Calculated properties

At the r2SCAN level, tetragonal HfV$_4$Mn$_5$ (P4/mmm, #123) shows a relative change in magnetic moment per unit volumetric strain, (dM/M)/(dV/V) of 1.61 and a bulk modulus (K) of 82.7 GPa. At the r2SCAN level, tetragonal Ta$_6$VMo (I4/mmm, #139) shows a relative change in magnetic moment per unit volumetric strain, (dM/M)/(dV/V) of 3.46 and a bulk modulus (K) of 198 GPa.